HSE06 hybrid DFT predicts that the complex formed by an oxygen-site vacancy and a substitutional aluminum impurity at the lanthanum site in hexagonal La2O3 (charge -1, spin 1/2, on the O site with 4 La at a mean 2.39 Å, about Cs symmetry, nucleus: La with 6 O at 2.38 to 2.84 Å, with the most spin, mean of 2 alike) (remark: hardly checked against measurements for such a metal; the orbital term is left out, and may be large; the isotropic part lacks core polarization) has a principal ¹³⁹La hyperfine value (smallest in size) of 57.1 MHz, a principal ¹³⁹La hyperfine value (middle in size) of 60.2 MHz and a principal ¹³⁹La hyperfine value (largest in size) of 101 MHz.